First-principles data

| formula | space group | functional | bulk modulus [GPa] |
|---|---|---|---|
| scandium tantalum oxide (Sc3TaO7) | Cmcm | r2SCAN meta-GGA | 187 |
| Cs2Ge2Hg3S8 | P-1 | r²SCAN+rVV10 | 21 |
| Sc-Ag compound ScAg2 | I4/mmm | r2SCAN meta-GGA | 99 |
| B4CuO10Tm2 | P21/c | r2SCAN meta-GGA | 210 |
| NH4Gd(C2O4)2·H2O | P2/c | r²SCAN+rVV10 | 30 |
| Sr-Pd-In compound SrPd3In2 | P6/mmm | r2SCAN meta-GGA | 93 |
| C4H7I2NS2 | Cc | r²SCAN+rVV10 | 12 |
| palladium silicide (PdSi64) | R-3m | r2SCAN meta-GGA | 97 |
| K3B3O4(OH)4·2H2O | Cmc21 | r2SCAN meta-GGA | 38 |
| barium zinc fluoride (Ba2ZnF6) | Cmce | r2SCAN meta-GGA | 70 |
| barium tin telluride (Ba4SnTe5) | I4/mmm | r²SCAN+rVV10 | 34 |
| Al2Cl2O5Sr3 | P212121 | r2SCAN meta-GGA | 86 |